Q: What does WC give for AgFeI4 [No. 82] (remark: not the ground state)?
A: The largest atomic spin magnetic moment is 3.414 μ_B.

Q: What does DFT-PBEsol give for Al8Mo2W(1 0 0) surface [No. 12] (thickness t = 13.5 Å)?
A: The surface energy σ is 2.47 J m-2.